Computed values

formula	symmetry	system	observed	theory	remark	result
hexagonal trirubidium antimonide	P6$_3$/mmc, no. 194	-4.5% uniaxial strain along [1-100], other dimensions held	unstrained Rb3Sb (β, Fm-3m): band gap = 1.0 eV	PBE0@PBE	doubtful: the step to a band edge, which was taken from another method's bands, may not hold here	theoretical smallest direct gap 1.506 eV
GaScO$_3$	R3c, no. 161	-	-	PBEsol	-	bulk elastic modulus 188 GPa
Ti2GaAl	Cmmm	+0.75% biaxial strain in the (100) plane	-	PBE	-	volume 16.2 Å³/atom
Pt2AuAg	P2/m	-	-	EAM (force field)	-	volume 15.6 Å³/atom
SnAg$_3$	I4/mmm, no. 139	-	-	AM05	doubtful	density of states within about 0.2 eV of the Fermi energy 0.244 states/eV per atom; ⟨v$_F$⟩ 9.811 10⁵ m/s
4H-carborundum	-	+4.5% biaxial strain in the (0001) plane, other dimensions held	-	Tersoff (force field)	-	strain-induced change in total energy 71.71 meV per atom; average in-plane stress (tensile positive) 22.34 GPa
Nb$_2$BiTaLi$_4$O$_{12}$	R3, no. 146	-1.5% uniaxial strain along [0001]	-	r²SCAN+D3(BJ)	-	theoretical energy band gap 2.61 eV
Sn$_2$ZnHgO$_6$	R3, no. 146	+2.4% biaxial strain in the (0001) plane	-	TASK	-	effective mass of electrons 0.20 m_e
ScTaO$_4$ (scandium orthotantalate)	Pc, no. 7	-	-	HSE06	-	theoretical energy band gap 4.65 eV
Ga$_3$P$_2$As	P3m1, no. 156	at 8 GPa	-	GW (G₀W₀@PBE)	-	theoretical energy band gap 1.73 eV
CuGaSe$_2$ (CGSe)	I-42d, no. 122	on the lattice of CuInSe2	-	PBEsol	-	average nearest-neighbour interatomic distance 2.491 angstrom; average distance from the Ga site to its 4 nearest neighbors 2.524 angstrom
HfSSe	P63mc	-	-	LDA+SOC	doubtful	density of states within about 0.2 eV of the Fermi energy 0.175 states/eV per atom
Sn$_2$GeTe$_3$	P-3m1, no. 164	-	-	PBEsol	-	cell parameter a 4.343 angstrom; cell length c 10.66 angstrom; mass per unit volume 6.604 g/cm^3; average nearest-neighbour interatomic distance 3.051 angstrom; shortest bond length from Te to its first coordination sphere 2.979 angstrom; distance from Te to its farthest first-shell neighbor 3.124 angstrom
zinc blende mercury(II) selenide	F-43m, no. 216	-2.4% biaxial strain in the (111) plane	-	r2SCAN	-	lowest Γ-point phonon frequency excluding acoustic modes (imaginary reported as negative) 120.7 cm⁻¹
Au$_2$Mn	I4/mmm, no. 139	-	ordered moment = 3 μB (CaC2 type, for Mn)	optB86b-vdW	-	density of states within about 0.2 eV of the Fermi energy 0.332 states/eV per atom; ⟨v$_F$⟩ 7.752 10⁵ m/s; spin polarization near E$_F$ -5.85 %; maximum local spin moment 3.788 μ_B
WMoS4	-	sheet	-	PBE	-	ionization potential 5.80 eV
KI (potassium iodide)	-	freestanding sheet	-	LDA	without LO-TO splitting	ω$_{max}$(Γ) 130 cm⁻¹
Cu$_2$ZnCa$_3$O$_6$	P2/m, no. 10	-	-	PBE+D3(BJ)	doubtful: it includes the strain energy of another functional's geometry	enthalpy of formation -1.95 eV per atom
TiZrHf$_2$O$_8$	Cm, no. 8	-3% biaxial strain in the (010) plane	-	RPBE	-	theoretical energy band gap 3.07 eV
SnGeSe$_4$	P-3m1, no. 164	-	-	RPBE+D3	-	density of states within about 0.4 eV of the Fermi energy 0.248 states/eV per atom
Mo2Te3S	-	sheet, +4.8% biaxial strain in its plane	-	Stillinger-Weber (force field)	-	strain-induced change in total energy 45.16 meV per atom; mean in-plane 2D stress (positive = tensile) 3.872 N/m
Al$_2$Ga	P-3m1, no. 164	-1.2% biaxial strain in the (0001) plane	-	LDA	doubtful: the k-mesh, or the interpolation on it, may be too coarse	volume 15.8 Å³/atom
GeTeO4	Cmmm	-	-	PBE0@PBE	-	theoretical energy band gap 2.01 eV
CoMgO$_2$	R-3m, no. 166	at 6 GPa	-	HSE06	-	total magnetic moment per atom 0.75 Bohr magnetons per atom